{"compound": "cubic Na2Se(110)/cubic LaN(100) heterostructure", "method": "r²SCAN+rVV10 with HSE06 band edges", "valence offset (film less substrate) [eV]": -1.70, "conduction offset (film less substrate) [eV]": 0.608}
{"compound": "hexagonal PrBr3(11-20)/rhombohedral TlSbTe2(10-14) heterostructure, fit 4", "method": "r²SCAN+rVV10 with HSE06 band edges", "remark": "4f levels left out", "valence offset (film less substrate) [eV]": -3.41, "conduction offset (film less substrate) [eV]": 0.785}
{"compound": "BaTe2O6", "space_group": "No. 63", "method": "r2SCAN", "volume [Å³ per atom]": 14.7}
{"compound": "amorphous SiO2/HfO2 gate stack with 50% Ag–50% Ti oxide dipole layer", "method": "r2SCAN", "remark": "a learned potential made the glass", "threshold shift [V]": -0.655, "added thickness [Å]": 2.18, "energy per cation from its crystalline oxide [eV]": 0.022}
{"compound": "Ruddlesden-Popper Ba2ZrS4(001)/hexagonal CdS(11-20) heterostructure", "method": "r²SCAN+rVV10 with HSE06 band edges", "valence offset (film less substrate) [eV]": -0.293, "conduction offset (film less substrate) [eV]": -1.12}
{"compound": "BaZr0.25Hf0.75O3/La0.5Bi0.5Ga0.25Lu0.75O3 heterojunction (substrate: BaZr0.25Hf0.75O3(001))", "method": "a dielectric-dependent hybrid + spin-orbit coupling", "hole barrier from the first layer into the second [eV]": -0.781, "calculated first layer's gap [eV]": 5.51, "calculated second layer's gap [eV]": 4.21}
{"compound": "KNbO3/Ba0.5Ca0.5TiO3 on PbTiO3(001)", "method": "a dielectric-dependent hybrid + spin-orbit coupling", "hole barrier from the first layer into the second [eV]": -0.162, "calculated first layer's gap [eV]": 2.96, "calculated second layer's gap [eV]": 3.37}
{"compound": "β-Ga2O3/β-Al0.25Ga1.75O3 heterojunction (substrate: β-Al0.25Ga1.75O3(001))", "method": "a dielectric-dependent hybrid + spin-orbit coupling", "remark": "this method failed a lab check: barrier for holes", "hole barrier from the first layer into the second [eV]": 0.0134}
{"compound": "4H-SiC with an amorphous Be0.9In0.1O1.05 overlayer", "method": "dielectric-dependent PBE0", "remark": "a learned potential made the glass", "calculated insulator gap [eV]": 6.21}
{"compound": "Cmcm ZrSi2(001) on Fm-3m GeTe(100), fit 4", "method": "r²SCAN+rVV10", "shortest distance across [Å]": 2.35, "interface dipole [eV]": -0.0233}
{"compound": "R-3m CsICl2(11-20) on R-3m Ge4As2Te7(0001)", "method": "r²SCAN+rVV10", "work of separation [J/m²]": 0.243, "shortest distance across [Å]": 3.87, "interface dipole [eV]": -0.0624}
{"compound": "amorphous Hf2Ta2O9 on 4H-SiC", "method": "r²SCAN with hybrid band edges", "remark": "a learned potential made the glass", "hole barrier [eV]": 2.21}
{"compound": "P42/mnm TiO2(100) on P42/mnm MgF2(100), fit 2", "method": "r²SCAN+rVV10 with HSE06 band edges", "valence offset (film less substrate) [eV]": 2.84, "conduction offset (film less substrate) [eV]": -3.42}
{"compound": "cubic BaO(100)/monoclinic InGa3N4(010) [wurtzite (11-20)] heterostructure", "method": "r²SCAN+rVV10 with HSE06 band edges", "valence offset (film less substrate) [eV]": -1.71, "conduction offset (film less substrate) [eV]": -0.672}
{"compound": "cubic GeTe(110)/tetragonal InGaAs2(100) [zincblende (110)] heterostructure", "method": "r²SCAN+rVV10 with HSE06 band edges", "valence offset (film less substrate) [eV]": 0.605, "conduction offset (film less substrate) [eV]": 0.328}
{"compound": "Ca2Ga2Se2S3", "space_group": "No. 164", "method": "r2SCAN", "density [g/cm³]": 3.62, "cohesive energy [eV/atom]": 4.01}
{"compound": "I4/mmm TiAl3(112) on P63/mmc Re(10-11)", "method": "r²SCAN+rVV10", "work of separation [J/m²]": 5.06, "shortest distance across [Å]": 2.60, "contact potential [eV]": -0.908}
{"compound": "cubic Ag2O(100)/cubic CaO(100) interface", "method": "r²SCAN+rVV10", "work of separation [J/m²]": 1.15, "shortest distance across [Å]": 2.23, "interface dipole [eV]": 0.774}
{"compound": "I4/mmm Cs2HgO2(001) on P63/mmc MoSe2(0001)", "method": "r²SCAN+rVV10 with HSE06 band edges", "valence offset (film less substrate) [eV]": 0.368, "conduction offset (film less substrate) [eV]": 2.37}
{"compound": "Hf2Zr2Ti", "space_group": "Cmcm", "method": "r2SCAN", "density [g/cm³]": 8.89, "energy above competing phases [meV/atom]": 73, "cohesive energy [eV/atom]": 5.71, "states at Fermi level [per eV per atom]": 0.72}
{"compound": "Au(001) on Sc2Si2O7(110) (thortveitite structure)", "method": "r²SCAN+rVV10", "remark": "this method failed a lab check: a work of adhesion's change between two substrates", "work of separation [J/m²]": 0.590, "work of adhesion (at most twice the metal's surface energy) [J/m²]": 0.594, "contact angle [degrees]": 125}
{"compound": "orthorhombic RuB2(110)/orthorhombic LaInO3(100) interface", "method": "r²SCAN+rVV10", "remark": "this method failed a lab check: work of separation", "work of separation [J/m²]": 2.56}
{"compound": "rhombohedral IrF3(10-11)/tetragonal SnO2(100) interface", "method": "r²SCAN+rVV10", "work of separation [J/m²]": 0.631, "shortest distance across [Å]": 1.89, "interface dipole [eV]": 0.541}
{"compound": "In(101)/baddeleyite-type ZrO2(001) stack", "method": "r²SCAN+rVV10 with HSE06 band edges", "electron barrier [eV]": 0.962}
{"compound": "rhombohedral KNdTe2(0001)/monoclinic ScNbO4(010) heterostructure", "method": "r²SCAN+rVV10 with HSE06 band edges", "remark": "4f levels left out", "valence offset (film less substrate) [eV]": 4.70, "conduction offset (film less substrate) [eV]": 1.15}
{"compound": "rhombohedral Sb(01-15)/β-Mg2V2O7(001) interface", "method": "r²SCAN+rVV10", "remark": "this method failed a lab check: work of separation", "work of separation [J/m²]": 0.247}
{"compound": "orthorhombic Ca2Sn(100)/tetragonal Ag2BaGeS4(001) interface", "method": "r²SCAN+rVV10", "work of separation [J/m²]": 1.02, "shortest distance across [Å]": 2.66, "interface dipole [eV]": -1.13}
{"compound": "tetragonal CaHI(001)/cubic NaBr(100) interface", "method": "r²SCAN+rVV10", "work of separation [J/m²]": 0.262, "shortest distance across [Å]": 3.20, "interface dipole [eV]": -0.158}
{"compound": "I-4 Cu2ZnSnS4(001) on Pm-3m LaAlO3(100)", "method": "r²SCAN+rVV10", "work of separation [J/m²]": 1.36, "shortest distance across [Å]": 2.08, "interface dipole [eV]": 0.359}
{"compound": "ErYAl2O6", "space_group": "No. 26", "method": "r²SCAN with HSE06's edges", "remark": "4f levels left out", "Schottky barrier for electrons against Al(001) by r2SCAN with HSE06's edges [eV]": 3.32, "Schottky barrier for holes against Al(001) by r2SCAN with HSE06's edges [eV]": 4.20}
{"compound": "tetragonal Ba4As2O(001)/cubic SrO(100) heterostructure", "method": "r²SCAN+rVV10 with HSE06 band edges", "valence offset (film less substrate) [eV]": 2.28, "conduction offset (film less substrate) [eV]": -1.36}
{"compound": "orthorhombic FeAl6(111)/cubic TaN(100) interface", "method": "r²SCAN+rVV10", "work of separation [J/m²]": 1.97, "shortest distance across [Å]": 2.04, "contact potential [eV]": 1.27}